formula; case; theory; remark; result
scission of the germanium–oxygen bond in Ge(OH)3-OSiH3 (a molecular model for the oxide of SiGe) by HBr in water; 3 further explicit waters, etchant at 1 mol/L, its parts already together, associative path; LC-ωPBE-D3(BJ)/SMD//B3LYP-D4; "this method missed its lab check; in ωB97M-V/SMD it lies below a neighboring minimum, so is no barrier from that side"; free energy of TS1 with respect to the isolated reactants at 25 °C (Ge–Br formation with 2 H transfers) 43.0 kJ mol⁻¹
aqueous cleavage of the Sn-O bond of Sn(CH3)(OH)2-OSn(OH)2CH3 (a cluster model of a tin-oxo resist) by acetic acid; 3 further explicit waters, etchant at 1 mol/L, a path on which the metal first binds the new group; ωB97M-V/SMD//B3LYP-D4; "this method missed its lab check; no saddle was found, so a constrained structure stands in for it; includes the metal's uptake of water; the metal may hold too few waters; forms with a further bridge, which can be much lower, were left out"; "first transition-state free energy referenced to the reactants at infinite separation (tin–oxygen bond formation, 25 °C) 4.1 kJ mol⁻¹; Gibbs energy of the second transition state relative to the separated reactants (Sn-O forms and Sn-O breaks, 25 °C) -7.3 kJ/mol"